Simulation summary

Task: estimate the PBEsol on HSE06 geometries result for Sc on Hf's site next to Ti on Hf's site in monoclinic HfO2 [P21/c] (charge 0, spin 1/2, about C1 symmetry) (remark: a lower, rearranged state exists).
Answer: sum of Hf atomic spin populations -0.04 electrons, sum of O atomic spin populations 1.05 electrons, sum of Sc atomic spin populations -0.01 electrons and sum of Ti atomic spin populations 0.00 electrons

Q: What does PBEsol on HSE06 geometries give for substitutional boron on the silicon site next to substitutional boron on the silicon site (B_Si–B_Si) in 3C-carborundum (3C polytype, charge -1, spin 1/2, about Cs symmetry, nucleus: C with 1 B at 1.79 Å and 3 Si at 1.88 Å, 2.72 Å from the atom with the most spin)?
A: The isotropic ¹³C hyperfine coupling constant is 40.8 MHz, the axial component b of the carbon-13 hyperfine tensor (A∥ = a + 2b) is 7.21 MHz and the N↑ − N↓ in the atom's Voronoi cell is 0.073 electrons.

Q: What does LC-ωPBE-D3(BJ)/SMD//B3LYP-D4 give for cleavage of the Si–C bond in Si(OH)₃-CH₃, a molecular model of low-k organosilicate glass, by the HF₂⁻ ion in water (1 extra explicit H2O, etchant concentration 1 mol/L, stepwise via adduct) (remark: this method missed its lab check; with so few waters the separated reactants lie too high, so the etchant seems too reactive)?
A: The ΔG_RC relative to isolated reactants (T = 25 °C) is 13.6 kJ/mol, the Gibbs energy of activation Δ‡G for TS1 measured from the isolated reactants (formation of the Si-F bond, 25 °C) is 63.9 kJ/mol, the Gibbs energy of the addition intermediate at 25 °C measured from the isolated reactants is 47.1 kJ/mol, the Gibbs free energy change ΔG on going from the separated reactants to the second TS (Si–C scission and hydrogen transfer) at 25 °C is 159.1 kJ/mol and the Gibbs free energy of the product complex relative to the separated reactants at 25 °C is -72.4 kJ/mol.

Task: estimate the r2SCAN ΔSCF on r2SCAN+rVV10 geometries result for a Sc atom (bonded to 11 C, and to O of the surface) of intact adsorbed Sc(MeCp)3 on α-cristobalite SiO₂(101) surface with 4.9 single silanol groups per nm² (surface coverage 0.61 nm⁻²) (remark: its lab check passed, but had no case like this; partly dissociated, with a bond stretched by over 18%; its calibration, in a metal, may not carry over; less sure for a transition metal in a compound).
Answer: BE(Sc 2p3/2) relative to E_vac of the surface prior to adsorption (single-line experimental calibration) 404.86 eV

Q: What does RPBE//r2SCAN+rVV10 give for initially unpassivated copper (100) surface with sulfur adsorbed to an areal density of 3.9 atoms/nm² (1.01 nm^2 surface supercell) (remark: r2SCAN+rVV10 missed its lab check on level shifts)?
A: The work function (WF) is 5.03 eV and the modification-induced work function change, ΔΦ is 0.69 eV.

Q: What does HSE06 give for In on Ga's site next to Zn on Ga's site in beta-Ga2O3 [C2/m] (charge 0, spin 1/2, on the Ga site with 4 O at a mean 1.84 Å and the Ga site with 6 O at a mean 2.00 Å, about Cs symmetry, nucleus: Ga with 4 O at 1.83 to 1.87 Å, 4.44 Å from the atom with the most spin, mean of 2 alike) (remark: the isotropic part lacks core polarization)?
A: The Fermi contact term for ⁶⁹Ga is -3.32 MHz and the dipolar hyperfine coupling T(⁶⁹Ga) (A∥ = A_iso + 2T) is 0.74 MHz.

Task: estimate the PBEsol on rescaled r2SCAN geometries result for a freestanding [101̄0]-oriented nanowire, 0.82 nm in diameter, of tantalum disilicide [P6₂22] (Ta₁₀Si₂₀ per period, 30 atoms in total) (remark: this method missed its lab check on elements' work functions).
Answer: WF 4.28 eV

Q: What does HSE06 give for oxygen vacancy with 2 incorporated hydrogen atoms near the interface of amorphous HfO₂ on amorphous SiO₂ (in the amorphous HfO₂, 1.2 Å away from interface 1) (remark: one site in one model; a nearby site is lower; a lower state of another sort isn't counted; not checked against measurements)?
A: The E_b relative to 2 free H atoms (positive if bound), at fixed charge q = +1 is 4.26 eV.

Q: What does RPBE on rescaled PBEsol geometries give for the A step (close-packed, with a square microfacet) on the Ti-ended (111) surface of TiN [Fm-3m] (unreconstructed, one layer high, from the vicinal (223) surface with terraces 12.0 Å wide, lowest-energy edge termination in PBEsol at midway chemical potentials, whose least coordinated atom is N with 3 neighbours, with 1.3 more N atoms per period than the crystal and its terraces would have) (remark: the same calculation in r2SCAN+rVV10 missed its lab check; the unreconstructed terrace may be unstable against steps)?
A: The formation energy per step period at the center of the chemical potential range bounded by the pure elements is -697 meV, the step energy per unit length at chemical potentials midway between the pure-element limits is -230.1 meV/Å, the step formation energy per period in the Ti-rich limit (μ_Ti of pure Ti) is 1349 meV and the step formation energy per period in the N-rich limit (μ_N of pure N) is -2742 meV.

Task: estimate the r2SCAN+rVV10//rev-vdW-DF2 result for RuO(chd) adsorbed on Ru(10-15) precovered with 11.8 O per nm² (1.35 nm² cell, chd: 1,3-cyclohexadiene) (remark: the same calculation in rev-vdW-DF2 missed its lab check on clean surfaces; the layer rearranges into a higher form than its reference, and a lower one may exist; an adsorbed state may be short-lived; the search may have missed a lower arrangement of the layer; it binds differently on the clean surface).
Answer: weakening of adsorption relative to the clean surface (positive if weaker) 3.52 eV

Q: What does r2SCAN give for tungsten monocarbide [P6̄m2] (structure type WC, [0001] tensile test with a constant 2 GPa equal triaxial tensile prestress, otherwise relaxed, stress and strain zeroed after prestressing) (remark: past the first instability in r2SCAN)?
A: The min. phonon freq. (12.5% tensile strain, small-supercell q-points, excl. Γ acoustic modes, imaginary if < 0) is -1.87 THz, the min. phonon freq. (15% tensile strain, small-supercell q-points, excl. Γ acoustic modes, imaginary if < 0) is -8.57 THz and the min. phonon freq. (22.5% tensile strain, small-supercell q-points, excl. Γ acoustic modes, imaginary if < 0) is -12.17 THz.

Task: estimate the r2SCAN result for cleavage along the (010) plane of zirconium disilicide [Cmcm] (C49 structure with c < a < b, both fracture faces Si-terminated, cut through a 1.53 Å interlayer gap).
Answer: normal traction T_n at rigid opening δ = 0.15 Å 13.9 GPa, normal traction T_n at rigid opening δ = 0.3 Å 23.1 GPa, normal traction T_n at rigid opening δ = 0.45 Å 27.9 GPa, normal traction T_n at rigid opening δ = 0.6 Å 29.2 GPa, normal traction T_n at rigid opening δ = 0.8 Å 27.7 GPa and normal traction T_n at rigid opening δ = 1.05 Å 23.3 GPa

Q: What does PBEsol give for rock-salt-structured CaO with Ca-site Ba substitution (4 in 16 f.u.) (single SQS, zero stress, space group P1, pseudocubic axes with a ≤ b ≤ c) (remark: not checked against measurements)?
A: The a-axis length is 4.922 Å, the b lattice parameter is 4.974 Å, the c-axis lattice constant is 5.021 Å, the cell volume divided by the number of formula units is 30.73 Å3 and the largest cell-angle deviation Δθ_max from 90° is 0.8 deg.

Task: estimate the HSE06 result for La on Al's site next to Mg on Al's site in α-Al2O3 [R-3c] (charge 0, spin 1/2, about C1 symmetry, nucleus: O with 3 Al at 1.86 to 1.97 Å, 1 O at 2.12 Å and 1 Mg at 2.27 Å, with the most spin).
Answer: isotropic hyperfine parameter a for ¹⁷O -63.2 MHz, uniaxial hyperfine constant b of the oxygen-17 nucleus (A∥ = a + 2b) -80.1 MHz, ¹⁷O quadrupole coupling constant -7.44 MHz, quadrupolar asymmetry parameter η_Q 0.34, N↑ − N↓ in the atom's Voronoi cell 0.485 electrons and s contribution to the site's PAW-sphere spin magnetisation 0.011 electrons

Q: What does RPBE give for tungsten diffusion along the Σ=13 (510)[001] symmetric tilt boundary of body-centred cubic Mo (remark: the same calculation in r2SCAN missed its lab check)?
A: The migration energy of the W–vacancy pair on Mo sites along [001] is 1.28 eV, the migration energy of the W–vacancy pair on Mo sites along [15̄0] is 2.81 eV and the W interstitial/interstitialcy migration energy, [001] direction is 1.37 eV.

Task: estimate the PBEsol result for GaN (wurtzite), In content 8.33% of cation sites (uniform switching path through layered-hexagonal, (0001) film, ε_biax = +3%, one quasirandom Ga₄₄In₄N₄₈ cell) (remark: the same calculation in r2SCAN+rVV10 missed its lab check; real films switch at far lower fields).
Answer: E_c,int from the path's maximum slope, forward direction 32.6 MV/cm and E_c,int from the path's maximum slope, backward direction 32.5 MV/cm

Task: estimate the HSE06+D3(BJ)//r2SCAN+rVV10 result for W on 1L 1T-HfSe₂ (one adsorbed atom) (remark: the same calculation in r2SCAN+rVV10 missed its lab check on metal adatoms).
Answer: E_ads (vs. isolated atom, negative = bound) -4.235 eV

Q: What does DD-PBE0 on HSE06 geometries give for a substitutional sulfur dopant next to a substitutional boron dopant (S_C–B_C) in cubic diamond (carbon) (charge 0, spin 1/2, about Cs symmetry, nucleus: S with 3 C at 1.70 to 1.76 Å and 1 B at 1.72 Å, part of the defect and with the most spin) (remark: the sign means little, as η is near 1)?
A: The ³³S nuclear quadrupole coupling constant is 16.6 MHz.

Q: What does rev-vdW-DF2 give for a single Mg adatom on a MoSe₂ monolayer (remark: the same calculation in r2SCAN+rVV10 missed its lab check on metal adatoms)?
A: The E_ads (vs. isolated atom, negative = bound) is -0.360 eV.

Task: estimate the PBEsol result for the band of the C-C stretch of CH3 bonded to C (2 modes per cell) at the reacting site after the step ZnEt2 → ZnEt* + Et* on clean (111) surface of rhodium (supercell cross-section 1.0 nm²) (remark: such values missed their lab check in r2SCAN+rVV10; the product may have lower forms).
Answer: harmonic band position averaged over modes with intensities as weights 1014 1/cm

Q: What does PBEsol on HSE06 geometries give for substitutional chromium on the tin site (Cr_Sn) in rutile tin(IV) oxide (charge 0, spin 1, about D2h symmetry, nucleus: Sn with 6 O at 2.05 to 2.08 Å, 3.16 Å from the atom with the most spin, mean of 2 alike)?
A: The N↑ − N↓ in the atom's Voronoi cell is 0.012 electrons.

Q: What does r2SCAN give for an O atom (bonded to 4 In; 3.52 Å from the defect) at an O vacancy holding one H (charge +1; as H on metal; the missing O was bonded to 3 In; nearest metals In at 2.1 Å, In at 2.3 Å, In at 2.4 Å, Zn at 3.1 Å and In at 3.8 Å) in amorphous ternary oxide containing indium and zinc in a mole ratio of 5 to 1 (remark: such values missed their lab check; a learned potential made the glass)?
A: The C_Q(¹⁷O) is 3.03 MHz and the η_Q is 0.82.

Q: What does HSE06 on r2SCAN geometries give for an In atom (bonded to 6 O; 3.70 Å from the defect) at an O vacancy holding one H (charge -1; as H on metal; the missing O was bonded to 3 In and 1 Zn; nearest metals In at 2.1 Å, In at 2.1 Å, Zn at 2.2 Å, In at 2.6 Å and Zn at 3.7 Å) in amorphous 10:1:1 indium-gallium-zinc oxide (remark: such values missed their lab check, which had only other elements; a learned potential made the glass; it may ionize in a larger cell; metals trap two of the electrons, and in HSE06 such forms are almost never as stable as charge +1)?
A: The ¹¹⁵In C_Q is -106 MHz.

Q: What does rev-vdW-DF2//r2SCAN+rVV10 give for the reaction 1/2 N2(g) → N(surface) on originally adsorbate-free Ge(100) with buckled dimer rows in p(2×2) order, with 9.4 N nm⁻² added by adsorption (1.28 nm^2 surface supercell) (remark: r2SCAN+rVV10 missed its lab check on metals; a rebuilt layer, which a real surface needn't reach)?
A: The average reaction energy from 6.2 per nm² to this coverage is 0.13 eV.

Q: What does HSE06 on r2SCAN geometries give for an O atom (bonded to 3 In at 2.05 to 2.17 Å) in amorphous ternary oxide containing indium and gallium in a mole ratio of 2 to 1 (undefected host, quenched structure no. 6) (remark: such values missed their lab check; a learned potential made the glass)?
A: The C_Q(¹⁷O) is 3.97 MHz.

Task: estimate the r2SCAN result for chlorine diffusion in the Ir lattice (remark: this method missed its lab check).
Answer: migration barrier of the Cl_Ir–V_Ir complex 3.19 eV

Task: estimate the HSE06 (relaxed in HSE06) result for interstitial H in amorphous In-W oxide (In:W = 14:1) (mean over sites) (remark: a learned potential made the glass; not checked against measurements; the RPA puts such levels lower in energy; single trapped electrons weren't searched, and may be lower in hybrids).
Answer: charge transition level ε(+1/-1) below the CBM with the -1 state restricted to the hydride -1.12 eV

Task: estimate the CCSD(T)//ωB97X-D3(BJ) result for the gas-phase dissociation SiCl2(NMe2)2 → SiCl2(NMe2) + NMe2 (remark: not checked against measurements).
Answer: D_0 4.27 eV

Q: What does LAK on r2SCAN geometries give for an In atom (bonded to 6 O; 3.99 Å from the defect) at interstitial H (charge -1; as H on metal; nearest metals Zn at 1.6 Å, In at 1.9 Å, Zn at 2.2 Å, In at 3.2 Å and In at 3.2 Å) in amorphous ternary oxide containing indium and zinc in a mole ratio of 1 to 1 (remark: such values missed their lab check, which had only other elements; a learned potential made the glass; usually not the lowest form at this charge)?
A: The ¹¹⁵In C_Q is -174 MHz.

Task: estimate the r2SCAN+rVV10 result for polar orthorhombic (Pca21) HfO2 with Sc on 12.5% of the cation sites and Mo on 6.25% of the cation sites (stress-free, one quasi-random Hf26Sc4Mo2O64 cell, single domain, axis 1 the long one and 3 along the polarization as counted from fluorite) (remark: not checked against measurements).
Answer: elastic constant C44 90 GPa, elastic constant C55 82 GPa and elastic constant C66 122 GPa

Q: What does r2SCAN+rVV10 give for single Zr atom on free-standing monolayer 1H-WS₂ with a V_WS6 vacancy complex (one W and its six S neighbours missing) (at the highest point of the minimum-energy path through the sheet)?
A: The atom-to-midplane distance of the sheet is 0.00 Å, the net Bader charge of Zr is 1.31 e, the local magnetic moment on the Zr atom from Hirshfeld partitioning is 0.30 μB, the total spin moment of the cell is 2 μB, the r_min(Zr–W) is 3.03 Å and the ΔE_def(sheet) is 0.35 eV.

Q: What does HSE06 on r2SCAN geometries give for an In atom (bonded to 5 O; to 6 O without the defect; 2.15 Å from the defect) at an O vacancy (charge +2; the missing O was bonded to 1 In, 2 Ga and 1 Zn; nearest metals In at 2.1 Å, Zn at 2.3 Å, Ga at 2.4 Å, Ga at 2.4 Å and In at 2.8 Å) in amorphous 1:3:2 indium-gallium-zinc oxide (remark: such values missed their lab check, which had only other elements; a learned potential made the glass)?
A: The ¹¹⁵In C_Q is 245 MHz.